Computed values

crystal & symmetry & case & theory & remark & result \\
\hline
TiNiAl2 & P4/mmm & (110) surface, 4.0 Å film & PBEsol+SOC & - & DOS within ~0.2 eV of E_F 0.545 states/eV per atom; largest local spin magnetic moment μ_spin 0.614 μB; maximum absolute site-resolved orbital moment m_orb 0.008 μB \\
RbZnP & P63/mmc & - & PET-OMat-S (machine-learned potential) & without LO-TO splitting & maximum zone-center phonon frequency (no LO-TO splitting) 296 cm-1 \\
MgTaPd6 & P4/mmm & Cu substituting for Mg, 1 in 4 & r2SCAN+rVV10 & - & substitutional energy 1.76 eV \\
NbO (niobium monoxide) & Pm3̄m, No. 221 & (110) surface plane, 3.9-Å-thick slab & optB88-vdW & - & DOS within ~0.2 eV of E_F 0.847 states/eV per atom \\
ZrSrPI & R3m, No. 160 & Ca-for-Sr substitution, 1 of 7 replaced & DFT (r2SCAN) & doubtful: the average over energy may be far from the value at the Fermi level itself, and can even change the other way & DOS within ~0.4 eV of E_F 0.563 states/eV per atom \\
In₈PAs₃Sb₄ & Pm, No. 6 & neutral antisite As on the In sublattice (site 8 of 8), 32-atom cell, μ_i = μ_i(pure element) & DFT (r2SCAN) & - & formation energy 1.82 eV \\
SrPdTe & P63/mmc & - & hybrid DFT (HSE06) & - & calculated largest spacing between adjacent energy levels near the Fermi level 0.466 eV; calculated energy gap between occupied and unoccupied states 0.466 eV \\
Ni-Au-Ag-Sn compound Ni₂AuAgSn₄ & C2/m, No. 12 & (010) surface plane, 10.2-Å-thick slab & hybrid DFT (HSE06) & doubtful: it includes the strain energy of another functional's geometry & surface energy σ 1.00 J m⁻² \\
Zn₆HgS₅Se₂ & R3m, No. 160 & - & sX-LDA & - & calculated largest spacing between adjacent energy levels near the Fermi level 0.927 eV; calculated energy gap between occupied and unoccupied states 0.927 eV \\
In₆N₂P₃As & Cm, No. 8 & Sb-for-As substitution, 1 of 4 replaced & DFT (r2SCAN) & - & calculated energy gap between occupied and unoccupied states 0.018 eV \\
Pd-Au-Ag compound Pd₃Au₃Ag & P6₃/m, No. 176 & - & AM05 & - & DOS within ~0.4 eV of E_F 0.719 states/eV per atom \\
Ni₈SnAs₂ (nickel tin arsenide) & P1̄, No. 2 & (001) surface plane, 6.0-Å-thick slab & PBEsol+DMFT & - & largest screened d-shell local moment in the paramagnetic phase 0.230 μB; largest instantaneous d-electron local moment 1.006 μB; quasiparticle mass renormalization 1.758 \\